First-principles data

Crystal	Space group	Case	Method	Remark	Result
corundum (Al₂O₃)	-	pair made of Ge on the Al site and La on the Al site (Ge_{Al}–La_{Al}), charge 0, spin 1/2, about C1 symmetry, nucleus: O with 3 Al at 1.82 to 1.97 Å and 1 Ge at 1.96 Å, 1.96 Å from the atom with the most spin	HSE06	this charge is never the stable one	atomic p spin population ρ_p (PAW sphere) 0.088 electrons
wurtzite Al₀.₆₇Sc₀.₃₃N(0001) thin-film capacitor with its top and bottom Mo(110) electrodes shorted together	-	8 cation planes thick, ordered alloy with zigzag chains of the rarer cation, bcc Mo strained to fit the film, abrupt single-domain model, with Sc in place of all the outermost cations at its top interface, polarized away from the top interface, planes counted from the interface that the polarization points away from	r²SCAN+rVV10	not checked against measurements	layer-projected DOS at the Fermi energy, cation layer 7 0.013 per eV per cation; layer-projected DOS at the Fermi energy, cation layer 8 0.061 per eV per cation
sphalerite (ZnS)	-	Zn monovacancy (V_{Zn}), net spin 1 μB at charge -1 and 0 μB at charge -2	HSE06	one charge is never the lowest (negative U); such values missed their lab check	luminescence band width at 0 K for capture of an electron by the defect with charge -1 0.24 eV; emission linewidth at 0 K for hole capture by the -2 charge state 0.16 eV
oxygen vacancy (V_O) in amorphous gallium tin zinc oxide with Ga:Sn:Zn = 1:2:4	-	Fermi level at the conduction band minimum, against ½O2	r2SCAN	a learned potential made the glass; not checked against measurements; some of its traps are shallow in r2SCAN, and may ionise in a larger cell	site-to-site variation (standard deviation) of ΔH_f for the defect with charge 0 0.58 eV
amorphous Ga-Zn oxide (Ga:Zn = 1:2)	-	O atom (bonded to 1 Ga and 3 Zn at 1.85 to 2.08 Å), defect-free, quenched sample 6	r2SCAN	such values missed their lab check; a learned potential made the glass	oxygen-17 quadrupolar coupling C_Q -2.16 MHz; electric field gradient asymmetry parameter 0.78
wurtzite Al₀.₇₅Y₀.₂₅N(0001) film sandwiched between Zr-terminated ZrN(111) electrodes under short-circuit conditions	-	8 cation planes thick, ordered alloy with zigzag chains of the rarer cation, rock-salt ZrN strained to fit the film, abrupt single-domain model	r²SCAN+rVV10	not checked against measurements; carriers spilled into the film in r2SCAN+rVV10, so barriers and fields reflect a pinned band edge, not the interface	out-of-plane polarization at the film center normalized to the bulk value 105 %
t-phase (P42/nmc) HfO₂ with La dopants on 6.25% of cation sites and both compensating (1.56%) and uncompensated (1.56%) vacancies on the O sublattice	-	stress-free, one quasi-random Hf30La2O62 cell	HSE06 on r²SCAN+rVV10 geometries	not checked against measurements; the tetragonal cell is distorted, and is tetragonal only on average	highest occupied electronic level measured from that of the polar Pca2_1 structure, with energies lined up at the anions -0.81 eV; conduction band minimum relative to that of the polar Pca21 phase (aligned at the anions) 0.40 eV
In₂O₃ (cubic, Ia-3) with a substitutional Pb content of 9.5×10²⁰/cm³ (3.12% of In lattice sites)	-	periodic array of neutral dopants, site beside 6 O, at the undoped r2SCAN lattice, site symmetry 2, no spin-orbit coupling	LAK on r²SCAN geometries	not checked against measurements; another form is close in energy, and other methods may prefer it; its carriers are neither clearly free nor bound	shift of the valence band maximum on doping, referenced to the host atomic cores -0.027 eV; retained spectral weight at the valence band maximum (VBM) 99 %; Pb character at the top of the valence band 0.1 %; VBM spin splitting (minority − majority) 0.010 eV
Ti	#194	substrate-free layer, 1.78 nm thick, parallel to the (101̄1) plane, 16 atomic layers, both faces Ti-terminated and cut 0.37 Å above the next layer	PBEsol on rescaled r²SCAN geometries	functionals differ widely on its moments	electronic density of states at the Fermi energy, N(E_F) 1.33 states/(eV atom)
Ti-substituted Pca2₁ ZrO₂, 12.5% of cation sites	-	(111) film at +2% biaxial strain, one quasi-random Zr28Ti4O64 cell, uniform polarization reversal with the polar and spacer layers swapping roles	r²SCAN+rVV10	not checked against measurements; the polar phase is strongly distorted	energy difference between the reversed and initial states at fixed dopant positions -1.7 meV per formula unit; ferroelectric polarization P_s along c, half of the total reversal 2P_s 34.9 μC/cm²; out-of-plane P_s 19.9 μC/cm²
diamond cubic Si	Fd-3m	vacancy of Si next to interstitial Li, charge +1, spin 1, about C3v symmetry, nucleus: Si with 4 Si at 2.35 to 2.39 Å, 6.68 Å from the atom with the most spin, mean of 3 alike	HSE06	-	integrated spin magnetization in the atom's Voronoi volume -0.015 electrons; spin-up minus spin-down s occupation in the atom's PAW sphere -0.001 electrons; atomic p spin population ρ_p (PAW sphere) -0.007 electrons
4H-SiC	#186	pair made of P on the C site and vanadium on the Si site, 4H polytype, charge +1, spin 1/2, on the quasi-cubic site of C and the quasi-cubic site of Si, about Cs symmetry, nucleus: V with 4 C at 1.89 to 2.40 Å, 1 P at 2.31 Å and 1 Si at 2.63 Å, part of the defect and with the most spin	DD-PBE0 on HSE06 geometries	transition-metal guests' couplings missed their lab check; the orbital term is left out, and may be large	A_iso(⁵¹V) -84.8 MHz; dipolar ⁵¹V hyperfine coupling T (A∥ = a_iso + 2T) -84.0 MHz
gallium nitride GaN	-	pair made of In on the Ga site and Mn on the Ga site (In_{Ga}–Mn_{Ga}), charge +2, spin 1, about C1 symmetry, nucleus: Mn with 4 N at 1.78 to 1.82 Å, part of the defect and with the most spin	r²SCAN on HSE06 geometries	-	integrated spin magnetization in the atom's Voronoi volume 1.969 electrons
gaseous BCl3(PH3)	-	name: trichloro(phosphine)boron	binary-encounter-Bethe (BEB) theory on G0W0 levels//ωB97X-D3(BJ)	not checked against measurements	peak position of the electron-impact ionization cross section 66 eV
Nb on W's site beside F on S's site in free-standing monolayer 2H-WS₂	-	-	r²SCAN+rVV10	not checked against measurements	association energy (neutral defects, isolated defects minus complex) 1.83 eV
polar orthorhombic (Pca21) HfO2 with La on 3.12% of the cation sites and P on 3.12% of the cation sites	-	stress-free, one quasi-random Hf30LaPO64 cell	r²SCAN+rVV10	not checked against measurements	B_VRH 208 GPa; VRH shear modulus 104 GPa
aluminum nitride AlN	-	K on the Al site (K_{Al}), net spin 0 μB at charge 0 and 1 μB at charge -1	DD-r²SCAN	the spin is unsure; may be a broken-symmetry spin state	ΔQ (0/-1) 1.88 amu^½ Å; maximum atomic displacement between charge states 0 and -1 0.20 angstrom
a Ti vacancy in a stack of monoclinic HfO2(010) between TiN(001) electrodes with 7.5 more O per nm²	-	in the electrode's outer plane at interface 1, at a site bonded to 5 N + 1 O, 9.4×10¹³ per cm²	PBEsol	one site in one model; includes another atom's leaving its site; includes a wider rearrangement of the stack; not checked against measurements	formation energy at the electrode's Fermi level against hcp Ti 5.09 eV
N on O's site near the interface of amorphous SiO2 on amorphous InGaZnO4	-	6.5 Å into the amorphous InGaZnO4 from interface 1, at a site bonded to 1 Ga + 1 In + 1 Zn	HSE06	one site in one model; one charge is only metastable; the glass itself may hold the carrier; includes a wider rearrangement of the stack; not converged with the cell's size; an unsure charge correction; this method missed its lab check	+4/+3 trap level above the valence band edge of amorphous InGaZnO₄ 2.88 eV; conduction band minimum of amorphous InGaZnO₄ minus the (+4/+3) charge transition level -0.26 eV; +4/+3 trap level above the valence band edge of amorphous SiO₂ 3.23 eV; conduction band minimum of amorphous SiO₂ minus the (+4/+3) charge transition level 4.24 eV
the gas-phase ligand exchange Ta((CH3)3CN)(N(CH3)2)3 + SiH2I2 → Ta((CH3)3CN)(N(CH3)2)2I + SiH2IN(CH3)2	-	-	transition-state theory with Eckart tunneling on PBE0-D3(BJ)//ωB97X-D3(BJ)	not checked against measurements; a far lower saddle may exist; overstated, as the saddle lies below the reactants	log10 of the high-pressure-limit rate constant (cm³ molecule⁻¹ s⁻¹) at 100 °C -14.4; log10 of the high-pressure-limit rate constant (cm³ molecule⁻¹ s⁻¹) at 200 °C -15.0; log10 of the high-pressure-limit rate constant (cm³ molecule⁻¹ s⁻¹) at 300 °C -15.4; log10 of the high-pressure-limit rate constant (cm³ molecule⁻¹ s⁻¹) at 400 °C -15.6
clean Si₀.₂₅Ge₀.₇₅(001)-2×1	-	band of the rock of PH2 bonded to Si (one mode per cell) at the reacting site after the step PH3(g) → PH2* + H* (at the two atoms of one dimer (bare Si and bare Si)), 2.5 nm² cell	PBEsol	the product may have lower forms	ω_harm 657 cm-1
β-Ga₂O₃	#12	pair made of Ca on the Ga site and In on the Ga site (Ca_{Ga}–In_{Ga}), charge -1, on the Ga site with 6 O at 1.94 to 2.07 Å	r2SCAN	such values missed their lab check	mean O 1s BE shift vs. defect-free bulk in the initial-state approximation (2 atoms 3.4 Å from the defect centre, higher-valued of 2 groups at this distance) -0.46 eV; O 1s binding energy shift relative to defect-free bulk in the initial-state approximation (single atom 3.5 Å from the defect centre) -1.13 eV
bixbyite In₂O₃	#206	pair made of the H interstitial and the O self-interstitial (Hᵢ–Oᵢ), net spin 1 μB at charge 0 and 0 μB at charge -1	HISS + one-dimensional multiphonon theory with HSE06 coupling	one charge is never the lowest (negative U); the host also self-traps holes; from an extrapolated curve; near or past the s-wave limit, so it only shows fast capture; such values missed their lab check badly, and real capture can be far faster	σ_p (direct multiphonon, 300 K, q = -1) 2.1e-14 cm²
the gas-phase protolysis WCl6 + HBr → WBrCl5 + HCl	-	-	ωB97M-V//ωB97X-D3(BJ)	this method missed its lab check on activation energies	activation enthalpy ΔH‡ at 298 K for the singlet pathway from isolated reactants 110.5 kJ/mol
a Ga vacancy near the interface of Al2O3 on As-terminated In0.5Ga0.5As(001)	-	2.4 Å into the In0.5Ga0.5As from interface 1, the upper As-terminated (001) face of In0.5Ga0.5As against Al2O3, at a site bonded to 4 As	TASK	one site in one model; includes a wider rearrangement of the stack; not converged with the cell's size; the same calculation in HSE06 missed its lab check	(-1/-3) charge transition level above the VBM of In₀.₅Ga₀.₅As 0.70 eV
wz-GaN:Zn,Si with 8.33% Zn and 8.33% Si as percentages of all cation sites	-	(0001) film at -2% biaxial strain, one quasi-random Ga40Zn4Si4N48 cell, lowest unconstrained path found for polarization reversal in 48 formula units	PBEsol	not checked against measurements	polarization switching barrier 110.7 meV per formula unit
OH-terminated α-quartz SiO₂(0001) with 9.7 OH nm⁻² as geminal silanols	-	C atom (in a molecule with no bond to the surface; bonded to 3 H and C) of intact adsorbed acetic acid, coverage 0.70 per nm²	PBEsol ΔSCF on r²SCAN+rVV10 geometries	its lab check passed, but had no case like this	BE(C 1s) relative to E_vac of the surface prior to adsorption (single-line experimental calibration) 291.61 eV
bare Nb(110)	-	reaction N2H4 → NHNH2* + H* (dissociative adsorption), 1.23 nm² cell	r²SCAN+rVV10	this method missed its lab check on barriers	E_a from the adsorbed state 0.37 eV; ΔE‡ measured from the infinitely separated reactants -1.36 eV; E_a,rev 1.71 eV
the gas-phase dissociation MgCp(NEt2)⁻ → Mg(NEt2) + Cp⁻	-	-	ωB97M-V//ωB97X-D3(BJ)	not checked against measurements; the ion is at best metastable	reaction energy for dissociation at 0 K 1.71 eV
monoclinic HfO₂	-	pair made of S on the O site and an O monovacancy (S_{O}–V_{O}), on the O site with 3 Hf neighbours at a mean 2.08 Å and the O site with 3 Hf neighbours at a mean 2.08 Å, net spin 1 μB at charge +1 and 0 μB at charge 0, in a metastable form at charge 0	HISS	such values missed their lab check	E_em for electron capture at q = +1 (vertical, if radiative) 0.52 eV; Franck-Condon photoionization energy for electron release from charge 0 2.45 eV
adsorbate-free Rh(111)	-	C atom (bonded to H, 2 C and Pt) of intact adsorbed Pt(MeCp)Me3, coverage 1.01 per nm²	r²SCAN ΔSCF on r²SCAN+rVV10 geometries	its lab check passed, but had no case like this; partly dissociated, with a bond stretched by over 18%	C 1s binding energy (referenced to the Fermi level, calibrated to one measured line) 283.40 eV
near-interface V_O–H complex for SiO₂ on polar-face 4H-SiC	-	3.1 Å into the amorphous SiO2 from interface 1, the Si face, (0001), of 4H-SiC against SiO2	r2SCAN	one site in one model; the passivant doesn't stay bonded at the defect; not checked against measurements	H binding energy at fixed charge state q = +2 (free-atom reference, positive = bound) 2.10 eV